DFT results

- film of Ir(111) on C-ended W2C(110): r2SCAN+rVV10 (remark: this method failed its lab check) reversible work per unit area to separate the interface into two free surfaces 3.92 J m⁻², adhesion energy Wad (capped at twice the metal's surface energy) 3.92 J m⁻², Young's contact angle 70 degrees
- Rh(001) on La2O3(0001) (A-type sesquioxide structure): r2SCAN+rVV10 (remark: this method failed a lab check: a work of adhesion's change between two substrates) reversible work per unit area to separate the interface into two free surfaces 1.63 J m⁻², adhesion energy Wad (capped at twice the metal's surface energy) 1.63 J m⁻², Young's contact angle 118 degrees